HSE run on O vacancy capturing one H in amorphous Ga-Zn-O (Ga:Zn = 1:1), Fermi level at the conduction band minimum, against ½O2 and ½H2 (remark: a learned potential made the glass; not checked against measurements) finished: site-to-site variation (standard deviation) of ΔHf for the defect with charge +1 = 0.38 eV
LDA run on t-ZrO2 (space group P42/nmc) with 6.25% Ge on cation sites and 1.56% uncompensated V_O per O site, stress-free, one quasi-random Zr30Ge2O63 cell (remark: not checked against measurements) finished: calculated VBM–CBM gap (counting any defect levels) = 2.73 eV
harmonic transition-state theory on optB88-vdW//rev-vdW-DF2 run on elementary step SiClF* → SiCl* + F* on the Si termination of C54-TiSi2(111) at 17.6 nm⁻² Si precoverage, 1.36 nm² cell (remark: the same calculation in rev-vdW-DF2 missed its lab check on clean surfaces' barriers; the surface itself rearranges; the layer rearranges into a lower form than its reference; the layer has a lower arrangement that the search missed; the search may have missed a lower arrangement of the layer) finished: log10 k_fwd (s⁻¹) at 200 °C = 0.8, log10 k_fwd (s⁻¹) at 300 °C = 2.9, log10 k_fwd (s⁻¹) at 400 °C = 4.4
r²SCAN+rVV10 run on RuCp2 adsorbed on bare amorphous InGaZnO4, coverage 0.86 per nm², intact (remark: one small patch, and a learned potential made the glass; a bond of the surface opens) finished: slab deformation energy = 0.83 eV, E_def(adsorbate) = 0.36 eV, interaction energy of the deformed adsorbate and surface = -2.99 eV, Ec^nl contribution to E_ads = -0.62 eV
r²SCAN-D4//rev-vdW-DF2 run on sublimation 1/2 Rh2(C8H10F3N2)4(s) → RhC16F6H20N4(g) (C8H10F3N2 has SMILES CC(C)(C)c1cc(C(F)(F)F)[n-]n1), molecular crystal, space group I41/a, 2 formula units per primitive cell, an ordered model of a disordered crystal (remark: the same calculation in rev-vdW-DF2 missed its lab check on differences between like compounds) finished: static energy of sublimation ΔE_sub, phonons and molecular vibrations excluded = 345.6 kJ/mol, ΔH_sub(298 K) estimated as ΔE_static − 2RT = 340.7 kJ/mol
r²SCAN run on Al-Y compound Al2Y in Fd-3m, Al self-interstitial (remark: a host atom left its site as it relaxed) finished: relaxation volume V_rel calculated with a supercell of 192 lattice sites = 27.4 Å³, d_min(defect–Al) = 2.45 angstrom
r²SCAN on r²SCAN+rVV10 geometries run on bare W(110), N atom (bonded to 2 C, and to 2 W of the surface) of intact adsorbed imidazole, coverage 0.88 per nm² finished: Bader atomic charge q(N) in the electronic ground state = -1.25 e, Q_Bader of N (final state, incl. core-hole charge) = -1.20 e, ΔN_Bader of the adsorbate (core-hole state minus ground state, overestimates charge transfer) = 0.78
B2GP-PLYP-D3(BJ)//ωB97X-D3(BJ) run on gaseous Mo(EtCp)(NO), name: (ethylcyclopentadienyl)(nitrosyl)molybdenum (remark: not checked against measurements; spin-contaminated) finished: vertical photodetachment energy of the anion = 1.58 eV
r²SCAN run on HfZrO4 in Pc, Mn on Hf's site, net spin 3 μB at charge 0 and 4 μB at charge -1 (remark: such barriers missed their lab check, and real ones can be far lower) finished: Marcus barrier height for electron trapping at the defect with charge 0 = 0.46 eV
r²SCAN+rVV10 on rev-vdW-DF2 geometries run on clean Cu(111), ordered monolayer of the carboxylic acid C7H5F9O2 (R-COOH → RCOO* + ½ H2, R = 1H,1H,2H,2H-perfluorohexyl), 3.64 molecules per nm², 2 per cell (remark: this kind of calculation missed its lab check; such changes were mostly too negative) finished: Φ_coated − Φ_uncoated = 1.02 eV
r²SCAN+rVV10 run on β-Si3N4(0001) with 6.0 NH2/nm² and 6.0 NH/nm², gain peak (mostly the N-H stretch of hydrogen-bonded NH2 bonded to Hf and Si) in the infrared difference spectrum (after less before, reacting groups only, field normal to the surface, 20 cm-1 line width) of the step N-HfCl3* + NH3 → N-HfCl2(NH2)* + HCl (earlier: HfCl4 binds at N-H and loses Cl as HCl), 1.5 nm² cell (remark: not checked against measurements; the product may have lower forms) finished: height-matched single-line IR intensity gained per simulation cell = 19 km/mol
transition-state theory on r²SCAN+rVV10 run on non-crystalline Al2O3 with 7.2 surface OH groups per square nanometer, reaction O-H* + MoO2Cl2 → O-MoO2Cl* + HCl at a full inhibitor layer of aniline (bound by aniline + OH* → C6H6N* + H2O; 4.5 per nm²), 1.11 nm² cell, gas at 10 Pa (remark: not checked against measurements; an unconfirmed saddle; one patch of a glass that a learned potential made; the slab has a lower form; with estimated vibrations) finished: log10 of the net rate per site in s⁻¹ at 250 °C, ignoring competing reactions = -15.9, log10 of the net rate per site in s⁻¹ at 400 °C, ignoring competing reactions = -12.4, log10 of the net rate per site in s⁻¹ at 550 °C, ignoring competing reactions = -10.1
DD-RSH-CAM run on Ge4Se3S in P-1, substitutional B impurity at the Ge site, an ordered alloy, on the 2i site with 3 Se neighbours at a mean 2.55 Å finished: closest boron–selenium distance, charge state +1 = 1.95 angstrom, magnitude of the B displacement from its lattice site for defect charge +1 = 1.21 angstrom, closest boron–selenium distance, charge state -1 = 2.06 angstrom, magnitude of the B displacement from its lattice site for defect charge -1 = 0.59 angstrom
r²SCAN run on trivalent silicon center bonded to one Si and two O atoms near the interface in SiO2-covered Si0.75Ge0.25(110) strained to match Si, 1.4 Å into the amorphous SiO2 from interface 1, total charge 0, reaction: Si• + HF → Si-F + H (remark: one path at one site in one model; only H's modes are counted, with one too many at the saddle; not checked against measurements) finished: forward-barrier shift from zero-point motion with hydrogen = -0.106 eV, ΔZPE of the forward barrier for D = -0.075 eV, change in reverse barrier height due to zero-point energy, H case = 0.096 eV, ZPE correction to the reverse activation energy (D) = 0.068 eV, ZPE(final state) − ZPE(initial state), H isotope = -0.202 eV, change in reaction energy due to zero-point energy, deuterated = -0.143 eV
RPBE on PBEsol geometries run on Ru in P63/mmc, edge dislocation of the prismatic ⟨a⟩ slip system, Burgers vector 1/3⟨11-20⟩, line along [0001], glide plane (1-100), dipole array with cores 21 Å apart (remark: not checked against measurements) finished: dislocation energy per unit length, including core and elastic contributions = 1.993 eV/Å
r²SCAN+rVV10 run on free-standing (0001) film of 4 cation layers cut from hexagonal (P-3m1) La2O3, indexed on a 3.9 × 3.9 × 6.1 Å cell, 2×2 cell, with 3 H2O taken up on each face per 53 Å² cell (remark: this method missed its lab check; the film left that phase as it relaxed, and what it became depends on the search; the phase may yet survive in DFT) finished: reaction energy per H2O taken up by the bare film (negative if exothermic) = -1.570 eV
LAK on r²SCAN geometries run on non-crystalline In–Ga–Zn oxide with [In]:[Ga]:[Zn] = 5:1:6, Zn atom (bonded to 4 O; 3.77 Å from the defect) at interstitial H (charge -1; as H on metal; nearest metals Zn at 1.7 Å, Zn at 1.8 Å, Zn at 2.7 Å, Zn at 3.1 Å and Zn at 3.2 Å) (remark: such values missed their lab check; a learned potential made the glass; usually not the lowest form at this charge) finished: ⁶⁷Zn quadrupole coupling C_Q (eQV_zz/h) = 30.1 MHz
r²SCAN ΔSCF on r²SCAN+rVV10 geometries run on clean Rh(111), Al atom (bonded to 3 Cl, and to 3 Rh of the surface) of intact adsorbed AlCl3, coverage 1.01 per nm² (remark: its lab check passed, but had no case like this; its calibration, in a metal, may not carry over; at best metastable, as a reacted form is lower) finished: Al 2p3/2 core-level binding energy (CLBE, Fermi-level reference, aligned to one measured peak) = 73.59 eV
optB86b-vdW run on antiparallel bilayer of PtSe2 on HfS2 in AbC CbA stacking, sites lettered from the bottom, anions in capitals, strained to a common lattice (remark: not checked against measurements; sensitive to the choice of valence shells) finished: relative energy ΔE (reference: AbC AcB stacking) = 74.65 meV per unit cell, vdW gap d_vdW (atomic plane to atomic plane) = 3.589 angstrom
detailed balance with unit sticking on optB88-vdW//rev-vdW-DF2 run on Al(N(CH3)2)Br2 adspecies on the (111) surface of Al/Sc-terminated Al3Sc (remark: the same calculation in rev-vdW-DF2 missed its lab check on binding energies) finished: log10(kd/s⁻¹) for desorption at 200 °C = -3.7, log10(kd/s⁻¹) for desorption at 300 °C = 0.1, log10(kd/s⁻¹) for desorption at 400 °C = 2.8
GGA-PBEsol run on wurtzite-type AlN doped with zinc on 4.17% of the cation sites and oxygen on 4.17% of the anion sites, stress-free, one quasi-random Al46Zn2N46O2 cell, single domain (remark: not checked against measurements) finished: piezoelectric modulus e33 = 1.56 C/m², piezoelectric modulus e31 = -0.60 C/m², piezoelectric modulus e15 = -0.34 C/m², substrate-clamped piezoelectric coefficient (e31,f) = -1.08 C/m²
r²SCAN+rVV10 run on clean Si(001)-2×1, strained by +3.0% in its plane, reaction SiH2Cl2(g) → SiHCl2* + H* (dissociative adsorption) at the two atoms of one dimer (bare Si and bare Si), 2.51 nm² cell finished: Si-Si bond length of the newly formed bond in the product = 2.32 angstrom, d(H-Si) of the new bond, product = 1.49 angstrom
ωB97M-V//ωB97X-D3(BJ) run on gas-phase dissociative electron attachment e⁻ + SbMe2(NCO) → SbMe(NCO) + CH3⁻ (remark: not checked against measurements) finished: thermochemical threshold at 0 K = 2.48 eV
PBEsol ΔSCF on r²SCAN+rVV10 geometries run on α-cristobalite SiO2(101) with 4.9 Q³ silanols/nm², N atom (in C6H20GeHfN3O3; bonded to 2 C and Hf; one of 3 alike) of the adsorbed product of the step Ge-O-H* + Hf(NMe2)4 → Ge-O-Hf(NMe2)3* + HNMe2 (earlier: GeCl4 binds at O-H and loses Cl as HCl, then H2O replaces the grafted group's Cl with OH, releasing HCl (three times)), coverage 0.61 per nm² (remark: its lab check passed, but had no case like this; the product may have lower forms) finished: N 1s core-level binding energy (CLBE, from the surface's pre-adsorption vacuum level, aligned to one measured peak) = 403.08 eV